Q: What does binary-encounter-Bethe (BEB) theory on G0W0 levels//ωB97X-D3(BJ) give for gaseous TaO2I (name: iododioxotantalum) (remark: not checked against measurements)?
A: The maximum total electron-impact ionization cross section is 12.9 Å² and the incident electron energy at maximum ionization cross section is 72 eV.

Q: What does HSE06 give for Ge on Al's site next to Li on Al's site in wurtzite AlN [P63mc] (charge 0, spin 1/2, about Cs symmetry, nucleus: Al with 4 N at 1.87 to 1.90 Å, 1.89 Å from the atom with the most spin)?
A: The ²⁷Al quadrupolar coupling constant is 4.57 MHz, the asymmetry parameter η is 0.19, the local spin population from Voronoi analysis is -0.001 electrons, the s-orbital spin population in the atom's PAW sphere is -0.003 electrons, the PAW-sphere p spin population of the atom is -0.005 electrons and the d-orbital spin population in the atom's PAW sphere is 0.004 electrons.

Task: estimate the r2SCAN+rVV10 on rev-vdW-DF2 geometries result for an ordered monolayer of the alcohol C4H10O (R-OH → RO* + ½ H2, R = butyl) on pristine (111) facet of Pt (grafting density 3.75 molecules/nm², 1 per simulation cell) (remark: not checked against measurements).
Answer: average reaction energy per adsorbate (uncoated surface and gas as reference, negative = favourable) -0.03 eV and work function Φ of the uncoated substrate 5.85 eV

Q: What does PBEsol ΔSCF on r2SCAN+rVV10 geometries give for a C atom (in C2H3O2; bonded to 3 H and C) of reacted acetic acid (split into C2H3O2 (on La) and H (on O)) on hydroxyl-terminated hexagonal La2O3(0001) with a surface OH density of 10.0 nm⁻² (θ = 0.83 nm⁻²) (remark: not checked against measurements; one of several forms of this termination; the surface is metastable, as it has a lower form; other products may be lower; a little less sure, as it converged slowly)?
A: The C 1s core-level shift with respect to C bound to 3 H and another C in gaseous AcOH is -2.18 eV.